1. amorphous InGaZnO4, Ga atom (bonded to 4 O; 3.74 Å from the defect) at an O vacancy (charge 0; the missing O was bonded to 3 In and 1 Zn; nearest metals In at 1.7 Å, Zn at 1.7 Å, In at 2.3 Å, In at 2.6 Å and Ga at 3.6 Å): HSE06 on r²SCAN geometries (remark: such values missed their lab check; a learned potential made the glass; the sign means little, as η is near 1) C_Q (e²qQ/h) of ⁷¹Ga 9.5 MHz